| Crystal | System | Method | Remark | Adsorbate–substrate bond distance d(In–Si) [Å] | Δz above the uppermost heavy atom of the adsorbate-free surface [Å] |
|---|---|---|---|---|---|
| bare TiSi₂ (001) substrate (C54 phase) | In atom (bonded to Si of the surface) of reacted InCl3 (split into In (on Si) and 3 × Cl (on Ti)), coverage = 0.64/nm2 | r2SCAN+rVV10 | the thin slab distorts; the surface is metastable, as it has a lower form; other products may be lower | 2.91 | 2.9 |